Simulation summary

one-shot HSE06 on r²SCAN+rVV10 orbitals and geometries gives a freestanding HfO2 membrane with (110) faces and 8 cation layers, derived from the polar oIII polymorph (Pca2_1) (c as the polar axis, biaxial strain of -1.5%, no adsorbates) (remark: not checked against measurements; the k-mesh can miss a band edge) a χ (bulk CBM, two-surface average) of 0.67 eV.

one-shot HSE06 on r²SCAN+rVV10 orbitals and geometries predicts that a free-standing (010) slab of monoclinic (P21/c) ZrO2 with 6 cation layers (HF coverage of 1 per 27 Å² on each side) (remark: not checked against measurements; sensitive to the arrangement of H; the k-mesh can miss a band edge) has a χ (bulk CBM, two-surface average) of 3.25 eV.